Calculated properties

TASK predicts that V_O with added N near the a-Al2O3/a-InGaZn4O7 interface (1.0 Å into the amorphous InGaZn4O7 from interface 1) (remark: one site in one model; a metastable level in HSE06; the glass itself may hold the carrier; the same calculation in HSE06 missed its lab check) has a 0/-1 CTL referenced to the VBM of amorphous InGaZn4O7 of 0.40 eV.